Simulation summary

Calculations on the reaction SiH4(g) → SiH3* + H* (dissociative adsorption) at two neighbouring rebonded atoms at a step's foot (bare Si and bare Si) on clean Si(001)-2×1 with rebonded SB steps (4.73 nm² cell) with HSE06-D3(BJ)//r2SCAN+rVV10 (remark: r2SCAN+rVV10 missed its lab check on barriers; a structure isn't fully relaxed; the steps were kept buckled, though a level form with spins is lower in some methods) yield a backward reaction barrier of 2.12 eV.
Calculations on the reaction O-H* + O-AlCl2* → (O)2AlCl* + HCl (later ligand exchange; following O-H* + AlCl3 → O-AlCl2* + HCl; the grafted Al is bonded to one O and one OH of the surface) on amorphous SiO2 with 4.1 OH per nm² (1.45 nm² cell) with RPBE//r2SCAN+rVV10 (remark: r2SCAN+rVV10 missed its lab check on barriers; one patch of a glass that a learned potential made; other bonds change too) yield an energy barrier of the reverse surface reaction, from adsorbed products of 0.31 eV and an overall barrier height, largest energy difference between any state and a later, higher one, counting desorption of 1.41 eV.